Simulation summary

According to ωB97M-V//r2SCAN+rVV10, bare Si(111)-(2×2) with adatoms and rest atoms, with adsorbed H2S (coverage 0.65 per nm², reacted: split into SH (on Si) and H (on Si), 1 S-H bond opened) (remark: the same calculation in r2SCAN+rVV10 missed its lab check; other products may be lower) has an adsorption energy with surface reaction, referenced to the gas-phase molecule (exothermic negative) of -2.50 eV.
At the HSE06 level, polar orthorhombic (Pca21) ZrO2 with Nb on 12.5% of the cation sites and N on 6.25% of the anion sites (stress-free, one quasi-random Zr28Nb4O60N4 cell, single domain, axis 1 the long one and 3 along the polarization as counted from fluorite) (remark: not checked against measurements) shows a piezoelectric strain coefficient d33 of -1.0 pm/V, a piezoelectric strain coefficient d31 of -6.5 pm/V, a piezoelectric strain coefficient d32 of -2.9 pm/V, a piezoelectric strain coefficient d15 of -5.7 pm/V, a piezoelectric strain coefficient d24 of 8.7 pm/V and a d33,f of a substrate-clamped film along the c axis of -3.45 pm/V.
At the r2SCAN level, Cu migration by the vacancy mechanism in Mo (space group Im-3m) (path: the lowest for long-range travel, on Mo's site, paired with a vacancy of Mo) (remark: the same calculation in PBEsol missed its lab check) shows a migration volume (positive if pressure raises the barrier) of -0.4 Å^3, a dE_m/dε for in-plane biaxial strain, (110) plane (ε > 0 in tension, min. over orientations) of -44 meV/%, a strain derivative of the migration barrier for biaxial strain in the (110) plane (tensile positive), maximum over orientations of 48 meV/%, a min. dE_m/dε over orientations (uniaxial stress ∥ [100], tensile ε > 0) of -17 meV/% and an upper limit over orientations of the slope of hopping barrier versus tensile strain, uniaxial loading along [100] of 13 meV/%.
At the r2SCAN + T-matrix and Boltzmann transport level, tin at the aluminum position in wurtzite aluminium nitride (space group P63mc) (charge +1, no free-carrier scattering, 1e20 defects/cm³, averaged over directions) (remark: this method missed its lab check on dopants that give free carriers; the defect's scattering is probably a little low) shows a 200 K lattice thermal conductivity of 187 W m-1 K-1, a 400 K lattice thermal conductivity of 109 W m-1 K-1 and a 600 K lattice thermal conductivity of 78.3 W m-1 K-1.
According to r2SCAN, a Ga atom (bonded to 4 O; 3.48 Å from the defect) at interstitial H (charge -1; as H on metal; nearest metals Ga at 1.5 Å, Ga at 1.8 Å, Ga at 3.0 Å, Ga at 3.1 Å and Ga at 3.2 Å) in amorphous Ga-Zn oxide (Ga:Zn = 5:1) (remark: not checked against measurements; a learned potential made the glass; usually not the lowest form at this charge; without the cell's charged background, about 0.2 eV higher per unit of positive charge; with the core hole its sign may differ) has a Ga 1s BE shift (initial state only) vs. mean Ga BE of the defect-free film of -0.26 eV and an initial-state Ga 1s core-level binding energy shift relative to the same atom in the defect-free structure of -0.45 eV.
At the r2SCAN + defect scattering theory level, off-center O on Cu's site in Cu2Al3 (space group P-3m1) (remark: not checked against measurements; another form has nearly the same energy) shows an isotropic average of the dilute-limit defect resistivity per at.% of 25.5 μΩ cm per at.%, an a-axis residual resistivity per atomic percent in the dilute limit of 23.4 μΩ cm per at.% and a Δρ0,c per at.% in the dilute limit of 29.7 μΩ cm per at.%.
At the LDA on PBEsol geometries level, RhAl in the amorphous state (melt-quenched) (remark: a learned potential made the glass) shows a density of states at the Fermi energy N(EF) of 0.45 states/(eV atom) and an energy above the Pm-3m crystal of 0.370 eV/atom.
At the ωB97M-V//r2SCAN+rVV10 level, NMe3 adsorbed on β-Si3N4(0001) with 6.0 F and 6.0 NH per nm² (coverage 0.67 per nm², intact) (remark: not checked against measurements) shows an adsorption energy (negative if bound) of -0.57 eV.